* La2YNbO7 (Ama2): MACE-MPA-0 (machine-learned potential) (remark: doubtful: the cell and its end members may not have kept one structure) energy of mixing from La3NbO7 and Y3NbO7 in the Cmcm structure -10.91 meV/atom